Simulation summary

compound; space group; method; refractive index at long wavelengths; electronic permittivity; refractive index at 589 nm; birefringence at long wavelengths; birefringence at 589 nm; Abbe number
BaB4O6F2; Cc; r2SCAN shifted to the HSE06 gap; 1.46; 2.12; 1.46; 0.069; 0.072; 85